* ferroelectric orthorhombic hafnia, Sc atom occupying a Hf lattice site next to an Al atom occupying a Hf lattice site, -1 charge state, S = 1/2, symmetry close to C1: HSE (remark: this charge is never the stable one; the electron may be partly the host's own) total net spin on aluminum atoms -0.01 electrons, total net spin on hafnium atoms -0.01 electrons, total net spin on oxygen atoms 1.02 electrons, total net spin on scandium atoms 0.00 electrons
* aluminum nitride, Mg atom occupying an Al lattice site next to a Mg atom occupying an Al lattice site, charge state 0, S = 1, approximately Cs symmetry: DD-PBE0 on HSE06 geometries total net spin on aluminum atoms -0.01 electrons, total net spin on magnesium atoms 0.05 electrons, total net spin on nitrogen atoms 1.96 electrons
* α-aluminum oxide, Zr atom occupying an Al lattice site next to a Hf atom occupying an Al lattice site, -1 charge state, S = 1/2, symmetry close to C1: DD-PBE0 on HSE06 geometries total net spin on aluminum atoms 0.04 electrons, total net spin on hafnium atoms 0.27 electrons, total net spin on oxygen atoms 0.31 electrons, total net spin on zirconium atoms 0.38 electrons
* hafnon (hafnium orthosilicate), B atom occupying a Si lattice site next to an Al atom occupying a Si lattice site, charge state -1, total spin 1/2, point group approx. Cs: HSE total net spin on aluminum atoms 0.00 electrons, total net spin on boron atoms -0.01 electrons, total net spin on hafnium atoms -0.02 electrons, total net spin on oxygen atoms 1.03 electrons, total net spin on silicon atoms 0.00 electrons
* beta-gallium(III) oxide, Ca atom occupying a Ga lattice site next to an Al atom occupying a Ga lattice site, 0 charge state, spin-1/2, at Ga sites with 6 and 6 O neighbors at average distances of 2.00 and 2.00 Å respectively, near-C1 symmetry: DD-PBE0 on HSE06 geometries total net spin on aluminum atoms -0.01 electrons, total net spin on calcium atoms 0.00 electrons, total net spin on gallium atoms -0.01 electrons, total net spin on oxygen atoms 1.02 electrons